First-principles data

1. Ge1 Sb2 Se2 Te2 (10-11) surface (R-3m), film thickness 3.5 Å: DFT (r2SCAN) surface energy per unit area 0.34 J m⁻²
2. YCu2Si2 (yttrium copper silicide) (I4/mmm), (100) surface plane, film thickness 3.9 Å: hybrid DFT (HSE06) (remark: doubtful: it includes the strain energy of another functional's geometry) surface energy per unit area 1.68 J m⁻²
3. LiCaCoH6 (lithium calcium cobalt hydride) (F-43m), (110) surface plane, film thickness 7.1 Å: DFT (r2SCAN) surface energy per unit area 0.65 J m⁻²
4. Tl2HgSiTe4 (I-42m), (001) surface, 17.5 Å film: PET-OMat-S (machine-learned potential) surface energy per unit area 0.38 J m⁻²
5. Zr-Co-Pd compound Zr4CoPd (P4/mcc), (101) surface plane, film thickness 8.2 Å: PET-OMat-S (machine-learned potential) surface energy per unit area 1.57 J m⁻²
6. Ag3CuIn (Pnma), (100) surface, 10.5 Å film: DFT (LDA) (remark: doubtful: it includes the strain energy of another functional's geometry) surface energy per unit area 1.33 J m⁻²
7. B19′ TiPd (010) surface, film thickness 9.0 Å: PET-OMat-S (machine-learned potential) (remark: doubtful) surface energy per unit area 1.59 J m⁻²
8. ScInS2 (scandium indium sulfide) (R-3m), (11-20) surface plane, film thickness 3.7 Å: hybrid DFT (HSE06) surface energy per unit area 0.40 J m⁻²
9. Lu2TiO5 (lutetium titanium oxide) (Cmcm), (001) surface plane, film thickness 15.4 Å: DFT-PBEsol surface energy per unit area 1.45 J m⁻²
10. Ca-Cu-Al compound CaCu2Al (R3m), (11-20) surface plane, film thickness 4.2 Å: rev-vdW-DF2 (remark: doubtful: it includes the strain energy of another functional's geometry) surface energy per unit area 1.12 J m⁻²
11. C1 Hf3 N4 Zr2 (110) surface (I4mm), film thickness 4.5 Å: PET-OMat-S (machine-learned potential) surface energy per unit area 1.30 J m⁻²
12. Cl4 Cs2 F2 Mn1 (100) surface (I4/mmm), film thickness 3.4 Å: r²SCAN+rVV10 (remark: doubtful: it includes the strain energy of another functional's geometry) surface energy per unit area 0.20 J m⁻²
13. Hf2 N2 Se1 (11-20) surface (P63/mmc), film thickness 7.2 Å: r²SCAN+D3(BJ)-ATM surface energy per unit area 1.61 J m⁻²
14. Ca-La-Cu-Ga compound CaLaCuGa (F-43m), (110) surface plane, film thickness 12.8 Å: rMS-RPBEl (remark: doubtful: it includes the strain energy of another functional's geometry) surface energy per unit area 0.74 J m⁻²
15. La-Ir-Pd-Al compound LaIr2PdAl4 (R-3m), (10-10) surface plane, film thickness 3.7 Å: HISS (remark: doubtful: it includes the strain energy of another functional's geometry) surface energy per unit area 1.73 J m⁻²
16. TaRu2 (I41/amd), (001) surface, 18.0 Å film: DFT (r2SCAN) surface energy per unit area 2.87 J m⁻²
17. pyrite-type FeTe2 (Pa-3), (001) surface, 9.3 Å film: PET-OMat-S (machine-learned potential) surface energy per unit area 0.64 J m⁻²
18. W-Co-Pt compound WCoPt2 (I4/mmm), (100) surface plane, film thickness 5.7 Å: hybrid DFT (HSE06) (remark: doubtful: it includes the strain energy of another functional's geometry) surface energy per unit area 2.33 J m⁻²
19. Rh-Pd compound Rh2Pd (I4/mmm), (100) surface plane, film thickness 4.0 Å: DFT-PBEsol surface energy per unit area 2.51 J m⁻²
20. Pt-Ag compound PtAg (Pmmn), (010) surface plane, film thickness 7.1 Å: DFT (r2SCAN) (remark: doubtful) surface energy per unit area 1.25 J m⁻²
21. Sc-Mn-Cu compound Sc5MnCu4 (P4/mmm), (101) surface plane, film thickness 12.5 Å: hybrid DFT (HSE06) (remark: doubtful: it includes the strain energy of another functional's geometry) surface energy per unit area 1.57 J m⁻²
22. Mg-Y-Pd-Sn compound MgYPd4Sn2 (R-3m), (10-10) surface plane, film thickness 6.7 Å: DFT-PBEsol surface energy per unit area 1.32 J m⁻²
23. As2 Co1 O6 (10-11) surface (P-31m), film thickness 6.1 Å: SevenNet-l3i5 (machine-learned potential) (remark: not the ground state) surface energy per unit area 0.70 J m⁻²
24. Mn3Ni (P63/mmc), (0001) surface, 3.9 Å film: MEAM (force field) surface energy per unit area 1.44 J m⁻²
25. BaHfS3 (barium hafnium sulfide) (R-3c), (10-10) surface plane, film thickness 8.1 Å: r²SCAN+SOC (remark: doubtful: it includes the strain energy of another functional's geometry) surface energy per unit area 0.57 J m⁻²
26. Ti-Co-In compound Ti2Co2In (P4/mbm), (100) surface plane, film thickness 10.5 Å: DFT-PBEsol surface energy per unit area 2.02 J m⁻²
27. YScInN3 (yttrium scandium indium nitride) (Pmmn), (010) surface plane, film thickness 4.7 Å: HISS (remark: doubtful: it includes the strain energy of another functional's geometry) surface energy per unit area 1.03 J m⁻²
28. Ta-Rh compound Ta4Rh (I4/m), (110) surface plane, film thickness 5.0 Å: DFT (r2SCAN) surface energy per unit area 3.47 J m⁻²
29. Rb2NaNiF6 (Fm-3m), (110) surface, 5.9 Å film: r²SCAN+rVV10 (remark: doubtful: it includes the strain energy of another functional's geometry) surface energy per unit area 0.41 J m⁻²
30. Bi2 O2 Se1 (001) surface (C2/c), film thickness 8.6 Å: hybrid DFT (HSE06) surface energy per unit area 0.33 J m⁻²
31. Ba3RuN3 (barium ruthenium nitride) (P63/m), (0001) surface plane, film thickness 8.2 Å: PET-OMat-S (machine-learned potential) surface energy per unit area 0.34 J m⁻²
32. BaSiF6 (Fm-3m), (001) surface, 12.8 Å film: DFT (r2SCAN) surface energy per unit area 0.28 J m⁻²